Calculated properties

According to r2SCAN meta-GGA, a chemically disordered alloy of (Ta0.9375Ru0.0625)2O5 in C2/c has a volume of 12 Å^3/atom.
At the r2SCAN meta-GGA level, a (101) slab of LaZnSbO in P4/nmm (terminated by Sb over ZnO) shows an E_surf of 0.7 J/m^2.
At the r2SCAN meta-GGA level, a neutral missing Ir atom in ScRhIrSi2 in I-4m2 (Ir-rich) shows a formation enthalpy of 2.5 eV.
According to r2SCAN meta-GGA, a (100) slab of Y5Al in P4/mmm (terminated by 3 Y over Y2Al) has a work function φ of 3.1 eV.
According to r2SCAN meta-GGA, a (101) slab of ZrP2S6 in P4_2/m (terminated by 2 S over S, from the bulk band edges) has an electron affinity (EA) of 4.5 eV.
According to r2SCAN meta-GGA, a neutral missing As atom in LaCo2AsN in Cmcm (As-rich) has a formation energy without structural relaxation of 3.66 eV and a Δμ_tot of 0.0 μ_B.
According to r2SCAN+rVV10 with HSE06 band edges, a native Te interstitial in bismuth telluride iodide in P2_1/m (chemical potentials set by the host's decomposition products) (remark: further charges may be stable) has a formation energy ΔE_f with the Fermi level at the center of the bandgap of 1.99 eV.
According to r2SCAN meta-GGA, the (110) surface of LaFe4Al8 in I4/mmm (ending in half a plane of LaFe2 over 2 Al) has a m_loc of the uppermost Fe sites of 2.80 μ_B.